Al2Ti7O15 (space group C2/m), (010) surface, ending in Al2Ti7O15 over Al2Ti7O15 by r²SCAN -> azimuthally averaged tensile surface stress -0.5 N/m
Au2Be (space group I4/mmm), (101) surface, ending in half a plane of Be over Au by r²SCAN -> azimuthally averaged tensile surface stress 1.8 N/m
Cr₂AlC MAX phase (space group P6₃/mmc, no. 194), (101̄0) face, Al (out of Cr₂Al) termination above 2 Cr (out of Cr₂Al), 2 C, Cr₂Al, Cr₂Al and 2 C by r²SCAN -> azimuthally averaged tensile surface stress 1.1 N/m
MnFeGe (space group P-3m1), (0001) surface, ending in half a plane of Mn over Ge by r²SCAN -> azimuthally averaged tensile surface stress 1.5 N/m
Pr₂Ti₂O₅S₂ (space group I4/mmm, no. 139), (001) face, S termination above Pr by r²SCAN (remark: 4f levels left out) -> azimuthally averaged tensile surface stress 1.7 N/m
Ti₂NiP₅ (space group Pnma, no. 62), (101) face, Ni termination above 2 P by r²SCAN -> azimuthally averaged tensile surface stress 1.6 N/m
AuScO₂ (space group R3̄m, no. 166), (011̄2) face, O termination above AuSc by r²SCAN -> azimuthally averaged tensile surface stress 0.5 N/m
Pd₅GaAs (space group P4/mmm, no. 123), (112) face, 2 Pd termination above PdGaAs by r²SCAN -> azimuthally averaged tensile surface stress 1.5 N/m